Computed values

PET-OMat-S (machine-learned potential) predicts that a substitutional Sc impurity at the Ca site (Sc$_\text{Ca}$) in rock-salt calcium oxide (1 in 16) has a substitution energy E$_{sub}$ of -0.09 eV.

PBEsol gives a substitutional Ba impurity at the K site (Ba$_\text{K}$) in K$_{2}$Na$_{2}$ThO$_{4}$ [C2/m] (1 in 6) a substitution energy E$_{sub}$ of -1.02 eV.

HSE06 predicts that a substitutional Mg impurity at the Nb site (Mg$_\text{Nb}$) in Nb$_{4}$O$_{5}$ [P4$_{2}$/nmc] (1 in 16) (remark: doubtful: it includes the strain energy of another functional's geometry) has a substitution energy E$_{sub}$ of 0.37 eV.

SevenNet-l3i5 (machine-learned potential) gives a substitutional Ge impurity at the Pt site (Ge$_\text{Pt}$) in PtTe$_{2}$ (platinum ditelluride) [P$\bar{3}$m1] (1 in 9) a substitution energy E$_{sub}$ of 1.28 eV.

r2SCAN+D3(BJ)-ATM+SOC predicts that a substitutional In impurity at the Si site (In$_\text{Si}$) in Sc$_{7}$Si$_{2}$Te$_{2}$ [Imm2] (1 in 6) (remark: doubtful: it includes the strain energy of another functional's geometry) has a substitution energy E$_{sub}$ of 1.04 eV.

MACE-MPA-0 (machine-learned potential) gives a substitutional Na impurity at the Al site (Na$_\text{Al}$) in AlSb (aluminum antimonide) [F$\bar{4}$3m] (1 in 16) a substitution energy E$_{sub}$ of 0.69 eV.

SevenNet-l3i5+D3(BJ) (machine-learned potential) gives a substitutional In impurity at the Hf site (In$_\text{Hf}$) (next to 2 S, 2 Se and 2 Te) in Hf$_{2}$S$_{2}$SeTe [Pm] (1 in 8) a substitution energy E$_{sub}$ of 2.88 eV.

PET-OMat-S (machine-learned potential) gives a substitutional Ni impurity at the Cu site (Ni$_\text{Cu}$) in Pd$_{5}$Cu$_{2}$Sb [Fmmm] (1 in 8) a substitution energy E$_{sub}$ of 0.58 eV.